r²SCAN predicts that triclinic Mg2Hf5O12 [#1] has a ρ_calc of 8.72 g/cc, a signed distance to the hull of all other phases (positive above) of 36 meV per atom and an energy of cohesion of 7.24 eV atom⁻¹.
r²SCAN gives rhombohedral CsCN [#160] a ρ_calc of 3.46 g/cc, a signed distance to the hull of all other phases (positive above) of 89 meV per atom and an energy of cohesion of 4.74 eV atom⁻¹. Measurements on CsCN (cubic, Pm-3m) find a density of 3.34 g/cm³ (298 K).
r²SCAN+U gives monoclinic LiNiO2 [#14] a ρ_calc of 4.84 g/cc and a signed distance to the hull of all other phases (positive above) of 4 meV per atom. As measured, LiNiO2 (rhombohedral CsCl2I type, R-3m) has a density of 4.81 g/cm³.
r²SCAN predicts that rhombohedral NaCu4Sb2 [#166] has a ρ_calc of 6.55 g/cc, a signed distance to the hull of all other phases (positive above) of 7 meV per atom, an energy of cohesion of 3.23 eV atom⁻¹ and an electronic DOS g(EF) of 0.24 per eV per atom.
r²SCAN+rVV10 predicts that C4H2O4 [P21/m] has a ρ_calc of 2.03 g/cc, a signed distance to the hull of all other phases (positive above) of 303 meV per atom and an energy of cohesion of 5.33 eV atom⁻¹.
r²SCAN predicts that monoclinic CuMnO(PO4) [#15] has a ρ_calc of 4.32 g/cc and an energy of cohesion of 4.99 eV atom⁻¹.
r²SCAN+rVV10 gives CsTlY2Te4 [R-3m] a ρ_calc of 5.84 g/cc, a signed distance to the hull of all other phases (positive above) of 2 meV per atom and an energy of cohesion of 4.19 eV atom⁻¹.
r²SCAN+U+rVV10 predicts that monoclinic Mn2RuBr7 [#12] has a ρ_calc of 4.76 g/cc and a signed distance to the hull of all other phases (positive above) of 22 meV per atom.
r²SCAN gives monoclinic CuNbO3 [#12] a ρ_calc of 4.93 g/cc, a signed distance to the hull of all other phases (positive above) of 28 meV per atom and an energy of cohesion of 5.91 eV atom⁻¹.
GGA-PBE predicts that hexagonal Zr2Pt3Ga2 [#194] has a ρ_calc of 12.24 g/cc, a signed distance to the hull of all other phases (positive above) of 50 meV per atom, an energy of cohesion of 5.83 eV atom⁻¹ and an electronic DOS g(EF) of 0.65 per eV per atom.
r²SCAN gives orthorhombic Ta4V5Al3 [#38] a ρ_calc of 9.63 g/cc, an energy of cohesion of 5.71 eV atom⁻¹ and an electronic DOS g(EF) of 0.97 per eV per atom.
r²SCAN gives rhombohedral RbNbF6 [#148] a ρ_calc of 3.75 g/cc and an energy of cohesion of 4.97 eV atom⁻¹.